## GeMoS4 in Imma, on the lattice of SnMoS4
PBEsol results
density of states within about 0.4 eV of the Fermi level: 0.445 states/eV per atom

## TiWTa2 in C2/m, C2/m order with 44% unlike pairs
SCAN results
density of states within about 0.4 eV of the Fermi level: 1.206 states/eV per atom

## InRuSn4 in I4/mcm
PBE results
density of states within about 0.4 eV of the Fermi level: 0.520 states/eV per atom
shear modulus (Hill average): 20.59 GPa
Young's modulus (Hill average): 55.85 GPa
elastic constant C11: 109.0 GPa
elastic constant C12: 36.30 GPa
elastic constant C13: 46.07 GPa

## Ag2InGaTe4 in Ama2, +1% biaxial strain in the (001) plane
PBE results
density of states within about 0.4 eV of the Fermi level: 0.203 states/eV per atom
energy relative to the unstrained cell: 0.742 meV/atom
mean in-plane stress, positive in tension: 0.348 GPa

## CoFe in R-3m
r2SCAN results
density of states within about 0.4 eV of the Fermi level: 0.962 states/eV per atom
largest spin moment on one atom: 2.381 μB
measured: CoFe (Pm-3m): ordered moment 2.9 μB (for Fe, ordered alloy, neutron diffraction and magnetometer)

## WTi3O8 in C2/m, +2% biaxial strain in the (001) plane
TPSS results
density of states within about 0.4 eV of the Fermi level: 0.492 states/eV per atom

## Ga6N5P in P3m1
PBEsol results
density of states within about 0.4 eV of the Fermi level: 0.055 states/eV per atom

## NbTiMo2Si8 in Pm
optB88-vdW results
density of states within about 0.4 eV of the Fermi level: 0.527 states/eV per atom

## SnPbSi2Ge4 in Pm
LDA results
density of states within about 0.4 eV of the Fermi level: 0.106 states/eV per atom

## RbW2O6 in Fd-3m
PW91 results
density of states within about 0.4 eV of the Fermi level: 0.504 states/eV per atom

## B2 MnAu in Pm-3m
SCAN results
density of states within about 0.4 eV of the Fermi level: 0.416 states/eV per atom
largest spin moment on one atom: 4.182 μB
measured: MnAu (phase not stated): ordered moment 4.6 μB (for Mn, neutron diffraction)

## Pd2Se3S in Pc, at 3 GPa
LDA results
density of states within about 0.4 eV of the Fermi level: 0.557 states/eV per atom

## Mo6PbS8 in R-3, +3% biaxial strain in the (0001) plane
GFN1-xTB (tight binding) results
density of states within about 0.4 eV of the Fermi level: 0.645 states/eV per atom
energy relative to the unstrained cell: 15.80 meV/atom
mean in-plane stress, positive in tension: 3.889 GPa

## μ-Ta7Fe6, +1.6% isotropic strain within the (0001) plane
r2SCAN results
density of states within about 0.4 eV of the Fermi level: 0.855 states/eV per atom
spin polarisation near the Fermi level: 4.44 %
largest spin moment on one atom: 1.990 μB

## HfZr2N3 in P2/m, (001) biaxial strain, ε_∥ = +1.5%, ε_⊥ = 0
PBEsol results
density of states within about 0.4 eV of the Fermi level: 0.335 states/eV per atom

## MgMn4O8 in R-3m
MS2 results
density of states within about 0.4 eV of the Fermi level: 0.222 states/eV per atom
spin polarisation near the Fermi level: -100 %
largest spin moment on one atom: 2.388 μB

## WTiNb2O8 in Pm
PBEsol results
density of states within about 0.4 eV of the Fermi level: 0.472 states/eV per atom

## Ta3WMo4N4 in P4mm, +0.75% isotropic strain within the (001) plane
PBE results
density of states within about 0.4 eV of the Fermi level: 0.326 states/eV per atom

## NbTiV2O8 in Pm
WC results
density of states within about 0.4 eV of the Fermi level: 0.389 states/eV per atom
spin polarisation near the Fermi level: 86.00 %
largest spin moment on one atom: 1.374 μB

## Ta4WTiC6 in C2/m
LDA (VWN) results
density of states within about 0.4 eV of the Fermi level: 0.335 states/eV per atom

## Nb4CN3 in Cm
PBEsol results
density of states within about 0.4 eV of the Fermi level: 0.340 states/eV per atom

## HfZr2NbO8 in Pmm2, under uniaxial strain of +0.8% in the [001] direction
PBEsol results
remark: doubtful
density of states within about 0.4 eV of the Fermi level: 0.259 states/eV per atom

## TiMo2ReS8 in Pmm2, -0.5% isotropic strain within the (010) plane
PBE+D3(BJ) results
density of states within about 0.4 eV of the Fermi level: 0.444 states/eV per atom
energy relative to the unstrained cell: 0.684 meV/atom
mean in-plane stress, positive in tension: -1.140 GPa

## NbWHf2O8 in Pm, fixed NbWTi2O8 cell
PBEsol results
density of states within about 0.4 eV of the Fermi level: 0.281 states/eV per atom

## ordered Si3.5Ge0.5C3 in R3m, pressurized to 4 GPa
rev-vdW-DF2 results
density of states within about 0.4 eV of the Fermi level: 0.130 states/eV per atom

## Sr3Zr2NbO9 in P-3m1, under uniaxial strain of +2.25% in the [11-20] direction, other dimensions fixed
PBE results
remark: doubtful
density of states within about 0.4 eV of the Fermi level: 0.203 states/eV per atom

## Mn3CuF8 in P-42m
PBEsol results
remark: doubtful
density of states within about 0.4 eV of the Fermi level: 0.432 states/eV per atom
spin polarisation near the Fermi level: 41.42 %

## Mn2HgS3 in Imm2, in the ferromagnetic phase
LDA results
density of states within about 0.4 eV of the Fermi level: 0.267 states/eV per atom
spin polarisation near the Fermi level: -16.78 %
largest spin moment on one atom: 4.150 μB

## ordered Sn0.5Si0.5C4 in P1
rev-vdW-DF2 results
density of states within about 0.4 eV of the Fermi level: 0.071 states/eV per atom

## VWMo2S8 in P3m1
PBE results
density of states within about 0.4 eV of the Fermi level: 0.144 states/eV per atom
spin polarisation near the Fermi level: -26.35 %
largest spin moment on one atom: 1.018 μB

## Mo3TiS5Se3 in P3m1
optB88-vdW results
density of states within about 0.4 eV of the Fermi level: 0.491 states/eV per atom

## Ta3Mo2CrN6 in C2/m, -0.75% isotropic strain within the (001) plane
PBEsol results
density of states within about 0.4 eV of the Fermi level: 0.384 states/eV per atom